Simulation summary

| Crystal | Symmetry | Theory | Result |
|---|---|---|---|
| V$_{5}$CrRu$_{6}$ | Cmmm | DFT-r2SCAN | V 3d PDOS per atom integrated over occupied states 3.8; vanadium 3d band centre (filled states only, Fermi level at zero) -2.78 eV; Cr 3d PDOS per atom integrated over occupied states 4.9; chromium 3d band centre (filled states only, Fermi level at zero) -2.28 eV; Ru 4d PDOS per atom integrated over occupied states 7.3; ruthenium 4d band centre (filled states only, Fermi level at zero) -3.49 eV |
| C$_{23}$H$_{18}$Ag$_{2}$N$_{12}$ | P1 | r²SCAN+rVV10 | avg. Bader charge (Ag) 0.70 e; avg. Bader charge (C) 0.56 e; avg. Bader charge (N) -1.31 e; avg. Bader charge (H) 0.08 e |